DFT results

r²SCAN predicts that hexagonal NSi$_{3}$Zr$_{5}$ (space group No. 193) has a mean imaginary relative permittivity ε″ due to interband transitions in the 800–2500 nm range of 26.0, an average 700–1350 nm optical absorption per particle volume for a small spherical nanoparticle in water of 5.5 μm² per μm³ and an average 400–700 nm optical absorption per particle volume for a small spherical nanoparticle in water of 11.6 μm² per μm³.
r2SCAN+rVV10 predicts that tetragonal Cu$_{2}$Si$_{2}$Y (space group No. 139) has a mean imaginary relative permittivity ε″ due to interband transitions in the 800–2500 nm range of 19.3, an average 700–1350 nm optical absorption per particle volume for a small spherical nanoparticle in water of 6.3 μm² per μm³ and an average 400–700 nm optical absorption per particle volume for a small spherical nanoparticle in water of 14.8 μm² per μm³.
r²SCAN gives Sc12MgNi6 (space group Im-3) a mean imaginary relative permittivity ε″ due to interband transitions in the 800–2500 nm range of 43.3, an average 700–1350 nm optical absorption per particle volume for a small spherical nanoparticle in water of 5.3 μm² per μm³ and an average 400–700 nm optical absorption per particle volume for a small spherical nanoparticle in water of 19.3 μm² per μm³.
r2SCAN+rVV10 gives hexagonal BiNi$_{2}$Te (space group No. 187) a mean imaginary relative permittivity ε″ due to interband transitions in the 800–2500 nm range of 55.2, an average 700–1350 nm optical absorption per particle volume for a small spherical nanoparticle in water of 4.17 μm² per μm³ and an average 400–700 nm optical absorption per particle volume for a small spherical nanoparticle in water of 18.7 μm² per μm³.
r²SCAN gives Co2MnSn (space group Fm-3m) a mean imaginary relative permittivity ε″ due to interband transitions in the 800–2500 nm range of 7.2, an average 700–1350 nm optical absorption per particle volume for a small spherical nanoparticle in water of 9.4 μm² per μm³ and an average 400–700 nm optical absorption per particle volume for a small spherical nanoparticle in water of 9.0 μm² per μm³.
r²SCAN gives orthorhombic N$_{4}$OTi$_{5}$ (space group No. 71) a mean imaginary relative permittivity ε″ due to interband transitions in the 800–2500 nm range of 14.2, an average 700–1350 nm optical absorption per particle volume for a small spherical nanoparticle in water of 1.83 μm² per μm³ and an average 400–700 nm optical absorption per particle volume for a small spherical nanoparticle in water of 52.8 μm² per μm³.
r²SCAN predicts that monoclinic Ca$_{3}$Pt$_{4}$Zn$_{7}$ (space group No. 12) has a mean imaginary relative permittivity ε″ due to interband transitions in the 800–2500 nm range of 50.0, an average 700–1350 nm optical absorption per particle volume for a small spherical nanoparticle in water of 3.6 μm² per μm³ and an average 400–700 nm optical absorption per particle volume for a small spherical nanoparticle in water of 22.4 μm² per μm³.
r²SCAN gives Heusler MnRh$_{2}$Sn a mean imaginary relative permittivity ε″ due to interband transitions in the 800–2500 nm range of 18.5, an average 700–1350 nm optical absorption per particle volume for a small spherical nanoparticle in water of 7.8 μm² per μm³ and an average 400–700 nm optical absorption per particle volume for a small spherical nanoparticle in water of 15.6 μm² per μm³.
r2SCAN+rVV10 predicts that BaSn2Bi (space group P4/mmm) has a mean imaginary relative permittivity ε″ due to interband transitions in the 800–2500 nm range of 46.5, an average 700–1350 nm optical absorption per particle volume for a small spherical nanoparticle in water of 2.62 μm² per μm³ and an average 400–700 nm optical absorption per particle volume for a small spherical nanoparticle in water of 15.0 μm² per μm³.
r²SCAN gives cubic Cu$_{3}$O$_{12}$V$_{4}$ (space group No. 204) a mean imaginary relative permittivity ε″ due to interband transitions in the 800–2500 nm range of 11.7, an average 700–1350 nm optical absorption per particle volume for a small spherical nanoparticle in water of 7.3 μm² per μm³ and an average 400–700 nm optical absorption per particle volume for a small spherical nanoparticle in water of 16.3 μm² per μm³.
r²SCAN gives orthorhombic Ag$_{2}$Mg$_{5}$ (space group No. 72) a mean imaginary relative permittivity ε″ due to interband transitions in the 800–2500 nm range of 35.2, an average 700–1350 nm optical absorption per particle volume for a small spherical nanoparticle in water of 2.3 μm² per μm³ and an average 400–700 nm optical absorption per particle volume for a small spherical nanoparticle in water of 10.2 μm² per μm³.
r²SCAN gives tetragonal Nb$_{5}$O$_{9}$Sr$_{2}$ (space group No. 123) a mean imaginary relative permittivity ε″ due to interband transitions in the 800–2500 nm range of 10.0, an average 700–1350 nm optical absorption per particle volume for a small spherical nanoparticle in water of 9.4 μm² per μm³ and an average 400–700 nm optical absorption per particle volume for a small spherical nanoparticle in water of 20.4 μm² per μm³.
r2SCAN+rVV10 gives tetragonal Ni$_{2}$Si$_{2}$Y (space group No. 139) a mean imaginary relative permittivity ε″ due to interband transitions in the 800–2500 nm range of 27.5, an average 700–1350 nm optical absorption per particle volume for a small spherical nanoparticle in water of 7.2 μm² per μm³ and an average 400–700 nm optical absorption per particle volume for a small spherical nanoparticle in water of 21.8 μm² per μm³.
r²SCAN predicts that Sc6FeSb2 (space group P-62m) has a mean imaginary relative permittivity ε″ due to interband transitions in the 800–2500 nm range of 29.1, an average 700–1350 nm optical absorption per particle volume for a small spherical nanoparticle in water of 6.3 μm² per μm³ and an average 400–700 nm optical absorption per particle volume for a small spherical nanoparticle in water of 16.7 μm² per μm³.
r²SCAN predicts that Ca2ZnGa3 (space group Cm) has a mean imaginary relative permittivity ε″ due to interband transitions in the 800–2500 nm range of 21.5, an average 700–1350 nm optical absorption per particle volume for a small spherical nanoparticle in water of 4.9 μm² per μm³ and an average 400–700 nm optical absorption per particle volume for a small spherical nanoparticle in water of 11.2 μm² per μm³.
r²SCAN predicts that monoclinic C$_{4}$Hf$_{2}$Ti$_{3}$ (space group No. 12) has a mean imaginary relative permittivity ε″ due to interband transitions in the 800–2500 nm range of 18.3, an average 700–1350 nm optical absorption per particle volume for a small spherical nanoparticle in water of 6.14 μm² per μm³ and an average 400–700 nm optical absorption per particle volume for a small spherical nanoparticle in water of 12.7 μm² per μm³.